α-cristobalite SiO₂(101) with a single-silanol surface concentration of 4.9 × 10¹⁴ cm⁻², reaction La-O-H* + ZrCl4 → La-O-ZrCl3* + HCl (next cycle's ligand exchange; following O-H* + LaCp3 → O-La(C5H5)2* + CpH and then O-La(C5H5)2* + H2O → O-La(C5H5)(OH)* + CpH and then O-La(C5H5)(OH)* + H2O → O-La(OH)2* + CpH; the grafted La is bonded to two O and two OH of the surface), in-plane supercell area of 1.63 nm² | rev-vdW-DF2//r2SCAN+rVV10 (remark: r2SCAN+rVV10 missed its lab check on barriers; a lower path may exist; the starting surface has a lower form) | activation energy E_a measured from the adsorbed state: 1.05 eV | ΔE_TS (vs. separated reactants): -0.95 eV | barrier for the reverse step from an intermediate: 0.28 eV | overall activation energy (maximum energy increase from any state to any later state, including desorption): 1.26 eV
Ge(111) surface with each topmost Ge atom bonded to one H atom, etch step Br2(g) → Br (on a further Ge) + Br (on a further Ge), with the surface's Ge-Ge and Ge-Ge parted, and Ge-H formed (the first reaction of Br2 near the Ge-Ge back bond of (*Ge)GeBr3), simulation cell of 1.25 nm² | r2SCAN+rVV10 (remark: this method missed its lab check on barriers; a lower path may exist; another bond may react more easily) | E_a (from the adsorbed state): 0.75 eV | ΔE_TS vs. isolated reactants: 0.33 eV | reverse barrier height: 0.61 eV | E_a,overall (largest value of later-state energy minus earlier-state energy): 0.75 eV
Si(110) surface with each topmost Si atom bonded to one H atom, etch step Br2(g) → Br (on a further Si) + Br (on the site's own Si), with the surface's Si-Si parted, and Si-H formed (the first reaction of Br2 near the Si-H end group's bond of (*Si)(*SiH)2SiH), simulation cell of 1.25 nm² | rev-vdW-DF2//r2SCAN+rVV10 (remark: r2SCAN+rVV10 missed its lab check on barriers; a lower path may exist; another bond may react more easily) | E_a (from the adsorbed state): 0.75 eV | ΔE_TS vs. isolated reactants: 0.42 eV | reverse barrier height: 0.99 eV